Task: estimate the transition-state theory on rev-vdW-DF2//r²SCAN+rVV10 result for the reaction MoF6 → MoF4* + F* + F* at a full inhibitor layer of ethanol (bound by EtOH → C2H5O* + ½ H2; 5.9 per nm²), less one molecule per cell, on clean Mo(110) (1.54 nm² supercell, gas pressure 10 Pa) (remark: not checked against measurements; the inhibitors move aside, over an unknown barrier; the product can fall back, so it assumes a further step that takes 1 s; the reference layer relaxed to a lower form; with estimated vibrations).
Answer: log10 of the net rate per site in s⁻¹ at 250 °C, ignoring competing reactions 2.3, log10 of the net rate per site in s⁻¹ at 400 °C, ignoring competing reactions 1.8 and log10 of the net rate per site in s⁻¹ at 550 °C, ignoring competing reactions 1.4

Task: estimate the transition-state theory on r²SCAN+rVV10 result for the reaction C4H11OSi* + H2 → SiMe3(OMe) + H* at a full inhibitor layer of methoxytrimethylsilane (bound by SiMe3(OMe) → SiC4H11O* + ½ H2; 2.5 per nm²) on bare Ru(0001) (1.57 nm² cell, gas at 10 Pa) (remark: this method missed its lab check on layers' densities and losses; a barrierless path may exist; a higher saddle may lie on the way; some of the layer's molecules broke further as it was packed; the loss may only thin the layer).
Answer: log10 of the net rate per site in s⁻¹ at 150 °C, ignoring competing reactions -1.2, log10 of the net rate per site in s⁻¹ at 250 °C, ignoring competing reactions 1.4, log10 of the net rate per site in s⁻¹ at 350 °C, ignoring competing reactions 2.3 and log10 of the net rate per site in s⁻¹ at 450 °C, ignoring competing reactions 2.5

Q: What does transition-state theory on r²SCAN+rVV10 give for the reaction Ru(tmm)(CO)3 → Ru(tmm)(CO)2* + CO* (Ru(tmm)(CO)3 = tricarbonyl(trimethylenemethane)ruthenium) at a full inhibitor layer of acetic acid (bound by AcOH → C2H3O2* + ½ H2; 7.2 per nm²) on clean Pt(111) (1.67 nm² supercell, gas pressure 10 Pa) (remark: not checked against measurements; from a constrained structure, not a true saddle; the final products' energy is unknown; the inhibitors move aside, over an unknown barrier; with estimated vibrations)?
A: The log10 of the net rate per site in s⁻¹ at 150 °C, ignoring competing reactions is -42.5, the log10 of the net rate per site in s⁻¹ at 250 °C, ignoring competing reactions is -34.7 and the log10 of the net rate per site in s⁻¹ at 350 °C, ignoring competing reactions is -29.4.

Task: estimate the transition-state theory on r²SCAN+rVV10 result for the reaction [C7H8N]* + MoCl5 → Cl* + [C7H8N]MoCl4 at a full inhibitor layer of p-toluidine (bound by toluidine → C7H8N* + ½ H2; 5.6 per nm²) on clean TiN (100) facet (1.78 nm² supercell, gas pressure 10 Pa) (remark: not checked against measurements; from a constrained structure, not a true saddle; the adsorbed precursor is ionized, so this holds only at about one per cell; the final products' energy is unknown; with estimated vibrations).
Answer: log10 of the net rate per site in s⁻¹ at 250 °C, ignoring competing reactions -67.7, log10 of the net rate per site in s⁻¹ at 400 °C, ignoring competing reactions -53.1 and log10 of the net rate per site in s⁻¹ at 550 °C, ignoring competing reactions -43.8

Q: What does transition-state theory on rev-vdW-DF2//r²SCAN+rVV10 give for the reaction O-H* + Hf(NMe2)4 → O-Hf(NMe2)3* + HNMe2 (Hf(NMe2)4 = tetrakis(dimethylamido)hafnium) at a full inhibitor layer of aniline (bound by aniline + OH* → C6H6N* + H2O; 4.9 per nm²), less one molecule per cell, on wurtzite ZnO(0001) surface hydroxylated with 5.6 OH/nm² at bridging sites (1.44 nm² supercell, gas pressure 10 Pa) (remark: not checked against measurements; from a constrained structure, not a true saddle; its electronic state is in doubt; the final products' energy is unknown; the polar slab has an unscreened field; with estimated vibrations)?
A: The log10 of the net rate per site in s⁻¹ at 150 °C, ignoring competing reactions is -47.9, the log10 of the net rate per site in s⁻¹ at 250 °C, ignoring competing reactions is -40.2 and the log10 of the net rate per site in s⁻¹ at 350 °C, ignoring competing reactions is -35.0.

Q: What does transition-state theory on r²SCAN+rVV10 give for the reaction O-H* + Ru(EtCp)2 → O-Ru(EtCp)* + EtCpH (Ru(EtCp)2 = bis(ethylcyclopentadienyl)ruthenium) at a full inhibitor layer of (tert-butyl)(dimethylamino)dimethylsilane (bound by SiMe2(tBu)(NMe2) + H* → SiC6H15* + C2H7N; 2.1 per nm²) on amorphous SiO2 surface bearing 4.1 OH groups per nm² (1.45 nm² supercell, gas pressure 10 Pa) (remark: not checked against measurements; an unconfirmed saddle; one patch of a glass that a learned potential made; the separated products may be too high; the slab has a lower form; with estimated vibrations)?
A: The log10 of the net rate per site in s⁻¹ at 150 °C, ignoring competing reactions is -23.1, the log10 of the net rate per site in s⁻¹ at 250 °C, ignoring competing reactions is -19.3 and the log10 of the net rate per site in s⁻¹ at 350 °C, ignoring competing reactions is -16.7.

Task: estimate the transition-state theory on r²SCAN+rVV10 result for the reaction WOCl4 → WOCl3* + Cl* at a full inhibitor layer of aniline (bound by aniline → C6H6N* + ½ H2; 2.7 per nm²) on clean W(110) (1.48 nm² supercell, gas pressure 10 Pa) (remark: not checked against measurements; each molecule is taken to wait as the bound ion; from a constrained structure, not a true saddle; the adsorbed precursor is ionized, so this holds only at about one per cell; the product can fall back, so it assumes a further step that takes 1 s; with estimated vibrations).
Answer: log10 of the net rate per site in s⁻¹ at 250 °C, ignoring competing reactions 1.6, log10 of the net rate per site in s⁻¹ at 400 °C, ignoring competing reactions 1.0 and log10 of the net rate per site in s⁻¹ at 550 °C, ignoring competing reactions -0.7

Task: estimate the transition-state theory on optB88-vdW//r²SCAN+rVV10 result for the reaction Ru(tmm)(CO)3 → Ru(CO)3* + tmm* (Ru(tmm)(CO)3 = tricarbonyl(trimethylenemethane)ruthenium) at a full inhibitor layer of butanoic acid (bound by nPrCOOH → C4H7O2* + ½ H2; 6.1 per nm²), less one molecule per cell, on clean Cu(111) (1.48 nm² supercell, gas pressure 10 Pa) (remark: not checked against measurements; an unconfirmed saddle; the inhibitors move aside, over an unknown barrier; the product can fall back, so it assumes a further step that takes 1 s; with estimated vibrations).
Answer: log10 of the net rate per site in s⁻¹ at 150 °C, ignoring competing reactions -27.1, log10 of the net rate per site in s⁻¹ at 250 °C, ignoring competing reactions -24.5 and log10 of the net rate per site in s⁻¹ at 350 °C, ignoring competing reactions -22.6

Task: estimate the transition-state theory on HSE06-D3(BJ)//r²SCAN+rVV10 result for the reaction O-H* + MoCl5 → O-MoCl4* + HCl at a full inhibitor layer of phenylphosphonic acid (bound by PhPO3H2 + OH* → PC6H6O3* + H2O; 3.6 per nm²) on amorphous Al2O3 surface bearing 7.2 OH groups per nm² (1.11 nm² supercell, gas pressure 10 Pa) (remark: not checked against measurements; a higher saddle may lie on the way; one patch of a glass that a learned potential made; other bonds change too; the slab has a lower form; with estimated vibrations).
Answer: log10 of the net rate per site in s⁻¹ at 250 °C, ignoring competing reactions -29.4, log10 of the net rate per site in s⁻¹ at 400 °C, ignoring competing reactions -23.4 and log10 of the net rate per site in s⁻¹ at 550 °C, ignoring competing reactions -19.6

Q: What does transition-state theory on optB88-vdW//r²SCAN+rVV10 give for the reaction Hf(NMe2)4 → HfC8H24N4(H)* (in which the surface's O-H bond parts, with what it took from the surface in brackets; Hf(NMe2)4 = tetrakis(dimethylamido)hafnium) at a full inhibitor layer of butyl(dimethylamino)dimethylsilane (bound by SiMe2(nBu)(NMe2) + H* → SiC6H15* + C2H7N; 2.5 per nm²), less one molecule per cell, on amorphous HfO2 surface bearing 6.7 OH groups per nm² (1.19 nm² supercell, gas pressure 10 Pa) (remark: not checked against measurements; one patch of a glass that a learned potential made; the product can fall back, so it assumes a further step that takes 1 s; with estimated vibrations)?
A: The log10 of the net rate per site in s⁻¹ at 150 °C, ignoring competing reactions is -1.2, the log10 of the net rate per site in s⁻¹ at 250 °C, ignoring competing reactions is -5.0 and the log10 of the net rate per site in s⁻¹ at 350 °C, ignoring competing reactions is -7.5.

Q: What does transition-state theory on optB88-vdW//r²SCAN+rVV10 give for the reaction MoCl5 → MoCl4* + Cl* at a full inhibitor layer of (dimethylamino)trimethylsilane (bound by SiMe3(NMe2) → SiC5H14N* + ½ H2; 2.0 per nm²), less one molecule per cell, on clean Rh(111) (0.99 nm² supercell, gas pressure 10 Pa) (remark: not checked against measurements; its electronic state is in doubt; r2SCAN+rVV10's magnetism here may be an artefact; with estimated vibrations)?
A: The log10 of the net rate per site in s⁻¹ at 250 °C, ignoring competing reactions is 4.1, the log10 of the net rate per site in s⁻¹ at 400 °C, ignoring competing reactions is 4.1 and the log10 of the net rate per site in s⁻¹ at 550 °C, ignoring competing reactions is 4.0.

Q: What does transition-state theory on optB88-vdW//r²SCAN+rVV10 give for the reaction Ru(tmm)(CO)3 → Ru(tmm)(CO)2* + CO (Ru(tmm)(CO)3 = tricarbonyl(trimethylenemethane)ruthenium) at a full inhibitor layer of aniline (bound by aniline + OH* → C6H6N* + H2O; 2.7 per nm²) on amorphous MoO3 with 4.1 OH per nm² (a model of molybdenum's native oxide) (1.46 nm² cell, gas at 10 Pa) (remark: not checked against measurements; a structure isn't fully relaxed; from a constrained structure, not a true saddle; one patch of a glass that a learned potential made; with estimated vibrations)?
A: The log10 of the net rate per site in s⁻¹ at 150 °C, ignoring competing reactions is -9.1, the log10 of the net rate per site in s⁻¹ at 250 °C, ignoring competing reactions is -7.3 and the log10 of the net rate per site in s⁻¹ at 350 °C, ignoring competing reactions is -6.0.

Q: What does transition-state theory on r²SCAN+rVV10 give for the reaction Ru(dmbd)(CO)3 → Ru(dmbd)(CO)2* + CO (Ru(dmbd)(CO)3 = tricarbonyl(2,3-dimethylbutadiene)ruthenium) on (2×1)-reconstructed Si(100) with each dimer capped by one OH and one H (OH groups all on the same side of the row) (1.18 nm² supercell, gas pressure 10 Pa) (remark: this method missed its lab check on sticking probabilities; with estimated vibrations)?
A: The log10 of the net rate per site in s⁻¹ at 150 °C, ignoring competing reactions is -13.8, the log10 of the net rate per site in s⁻¹ at 250 °C, ignoring competing reactions is -11.4, the log10 of the net rate per site in s⁻¹ at 350 °C, ignoring competing reactions is -9.7 and the log10 of the net rate per site in s⁻¹ at 450 °C, ignoring competing reactions is -8.5.

Task: estimate the transition-state theory on ωB97M-V//r²SCAN+rVV10 result for the reaction O-H* + Si(nPr)(OMe)3 → O-Si(nPr)(OMe)2* + MeOH (Si(nPr)(OMe)3 = trimethoxy(propyl)silane) on model native oxide of W: a-WO3, 4.1 OH nm⁻² (1.46 nm² supercell, gas pressure 10 Pa) (remark: r2SCAN+rVV10 missed its lab check on sticking probabilities; a higher saddle may lie on the way; an approximate top, which may be no true saddle; one patch of a glass that a learned potential made; with estimated vibrations).
Answer: log10 of the net rate per site in s⁻¹ at 150 °C, ignoring competing reactions 1.1, log10 of the net rate per site in s⁻¹ at 250 °C, ignoring competing reactions 0.0, log10 of the net rate per site in s⁻¹ at 350 °C, ignoring competing reactions -0.7 and log10 of the net rate per site in s⁻¹ at 450 °C, ignoring competing reactions -1.2

Task: estimate the transition-state theory on HSE06-D3(BJ)//r²SCAN+rVV10 result for the reaction N-H* + Ru(tmm)(CO)3 → N-Ru(CO)3(tmm·H)* (Ru(tmm)(CO)3 = tricarbonyl(trimethylenemethane)ruthenium) at a full inhibitor layer of pinacolborane (bound by HBpin + H* → BC6H12O2* + H2; 1.7 per nm²) on amorphous Si3N4 with 4.3×10¹⁴ cm⁻² NH2 and 4.3×10¹⁴ cm⁻² NH (1.16 nm² supercell, gas pressure 10 Pa) (remark: not checked against measurements; its edge-sharing tetrahedra may be unusually reactive; one patch of a glass that a learned potential made; the product can fall back, so it assumes a further step that takes 1 s; the slab has a lower form; with estimated vibrations).
Answer: log10 of the net rate per site in s⁻¹ at 150 °C, ignoring competing reactions -17.5, log10 of the net rate per site in s⁻¹ at 250 °C, ignoring competing reactions -16.8 and log10 of the net rate per site in s⁻¹ at 350 °C, ignoring competing reactions -16.2

Task: estimate the transition-state theory on ωB97M-V//r²SCAN+rVV10 result for the reaction O-H* + Ru(PhEt)(Et-chd) → O-Ru(PhEt)(Et-chd·H)* (Ru(PhEt)(Et-chd) = (1-ethyl-1,4-cyclohexadiene)(ethylbenzene)ruthenium) on amorphous Ta2O5 surface bearing 4.7 OH groups per nm² (1.27 nm² supercell, gas pressure 10 Pa) (remark: r2SCAN+rVV10 missed its lab check on sticking probabilities; a lower path may exist; a structure isn't fully relaxed; one patch of a glass that a learned potential made; the path runs on past a lower product; the product can fall back, so it assumes a further step that takes 1 s; the slab has a lower form).
Answer: log10 of the net rate per site in s⁻¹ at 150 °C, ignoring competing reactions -7.6, log10 of the net rate per site in s⁻¹ at 250 °C, ignoring competing reactions -6.9, log10 of the net rate per site in s⁻¹ at 350 °C, ignoring competing reactions -8.3 and log10 of the net rate per site in s⁻¹ at 450 °C, ignoring competing reactions -9.4

Q: What does transition-state theory on optB88-vdW//r²SCAN+rVV10 give for the reaction Ru(C6H6)(chd·H)* + H2 → RuH(C6H6)* + chd·H2 on Ru(C6H6)(chd)-exposed amorphous TiO2 (4.1 OH·nm⁻²) carrying O-Ru(C6H6)(chd·H)* from reaction with O-H* (1.46 nm² supercell, gas pressure 10 Pa) (remark: not checked against measurements; a lower path may exist; one patch of a glass that a learned potential made)?
A: The log10 of the net rate per site in s⁻¹ at 150 °C, ignoring competing reactions is -7.0, the log10 of the net rate per site in s⁻¹ at 250 °C, ignoring competing reactions is -4.7, the log10 of the net rate per site in s⁻¹ at 350 °C, ignoring competing reactions is -3.1 and the log10 of the net rate per site in s⁻¹ at 450 °C, ignoring competing reactions is -1.9.

Q: What does transition-state theory on rev-vdW-DF2//r²SCAN+rVV10 give for the reaction Mo(PhEt)2 → Mo(PhEt)* + PhEt (Mo(PhEt)2 = bis(ethylbenzene)molybdenum) on native oxide of Co metal (wurtzite CoO(0001) model, 5.7 bridging OH groups per nm²) (1.40 nm² supercell, gas pressure 10 Pa) (remark: this method missed its lab check on sticking probabilities; a lower path may exist; this method nearly closes the oxide's gap)?
A: The log10 of the net rate per site in s⁻¹ at 150 °C, ignoring competing reactions is -0.9, the log10 of the net rate per site in s⁻¹ at 250 °C, ignoring competing reactions is -1.0, the log10 of the net rate per site in s⁻¹ at 350 °C, ignoring competing reactions is -1.0 and the log10 of the net rate per site in s⁻¹ at 450 °C, ignoring competing reactions is -1.0.

Q: What does transition-state theory on r²SCAN+rVV10 give for the reaction Ru(tmm)(CO)3 → Ru(tmm)(CO)2* + CO* (Ru(tmm)(CO)3 = tricarbonyl(trimethylenemethane)ruthenium) at a full inhibitor layer of butanal (bound by butanal → C4H7O* + ½ H2; 6.1 per nm²), less one molecule per cell, on clean Co(0001) (1.47 nm² supercell, gas pressure 10 Pa) (remark: not checked against measurements; a spectator ligand has slipped on or left its metal; from a constrained structure, not a true saddle; the inhibitors move aside, over an unknown barrier; the product can fall back, so it assumes a further step that takes 1 s; the reference layer relaxed to a lower form; the top may be a constrained point on the way into the layer; with estimated vibrations)?
A: The log10 of the net rate per site in s⁻¹ at 150 °C, ignoring competing reactions is -27.1, the log10 of the net rate per site in s⁻¹ at 250 °C, ignoring competing reactions is -24.9 and the log10 of the net rate per site in s⁻¹ at 350 °C, ignoring competing reactions is -23.3.

Q: What does transition-state theory on r²SCAN+rVV10 give for the reaction O-H* + Ru(EtCp)2 → O-Ru(EtCp)* + EtCpH (Ru(EtCp)2 = bis(ethylcyclopentadienyl)ruthenium) on disordered RuO2 layer on Ru(0001), with 3.8 OH per nm² (a model of ruthenium's native oxide) (1.57 nm² cell, gas at 10 Pa) (remark: this method missed its lab check on sticking probabilities; a by-product's leaving isn't counted; a lower path may exist; an upper limit; one patch of a glass that a learned potential made; the product can fall back, so it assumes a further step that takes 1 s; with estimated vibrations)?
A: The log10 of the net rate per site in s⁻¹ at 150 °C, ignoring competing reactions is -8.8, the log10 of the net rate per site in s⁻¹ at 250 °C, ignoring competing reactions is -6.5, the log10 of the net rate per site in s⁻¹ at 350 °C, ignoring competing reactions is -5.3 and the log10 of the net rate per site in s⁻¹ at 450 °C, ignoring competing reactions is -4.4.

Q: What does transition-state theory on r²SCAN+rVV10 give for the reaction Ru(chd)(CO)2* + H2 → RuH(CO)2(chd·H)* on hydroxylated monoclinic ZrO2(-111), with 4.5 bridging OH per nm², carrying the product of Ru(chd)(CO)3 → Ru(chd)(CO)2* + CO (1.33 nm² supercell, gas pressure 10 Pa) (remark: not checked against measurements; other bonds change too; the adsorbed and transition states count from slightly different forms of the surface; the path runs on past a lower product; the product can fall back, so it assumes a further step that takes 1 s; the reference surface relaxed to a lower form; the saddle may be that of another motion; with estimated vibrations)?
A: The log10 of the net rate per site in s⁻¹ at 150 °C, ignoring competing reactions is -17.2, the log10 of the net rate per site in s⁻¹ at 250 °C, ignoring competing reactions is -15.8, the log10 of the net rate per site in s⁻¹ at 350 °C, ignoring competing reactions is -14.9 and the log10 of the net rate per site in s⁻¹ at 450 °C, ignoring competing reactions is -14.2.

Task: estimate the transition-state theory on optB88-vdW//r²SCAN+rVV10 result for the reaction Ge-H* + Ru(tmm)(CO)3 → Ge-Ru(CO)3(tmm·H)* (Ru(tmm)(CO)3 = tricarbonyl(trimethylenemethane)ruthenium) at a full inhibitor layer of (dimethylamino)trimethylsilane (bound by SiMe3(NMe2) + H* → SiC3H9* + C2H7N; 3.3 per nm²), less one molecule per cell, on Si0.5Ge0.5(100):OH,H with OH on Si and H on Ge in each dimer, alternating sides along the row (1.22 nm² supercell, gas pressure 10 Pa) (remark: not checked against measurements; from a constrained structure, not a true saddle; one random arrangement of the alloy; the product can fall back, so it assumes a further step that takes 1 s; with estimated vibrations).
Answer: log10 of the net rate per site in s⁻¹ at 150 °C, ignoring competing reactions -24.9, log10 of the net rate per site in s⁻¹ at 250 °C, ignoring competing reactions -22.9 and log10 of the net rate per site in s⁻¹ at 350 °C, ignoring competing reactions -21.5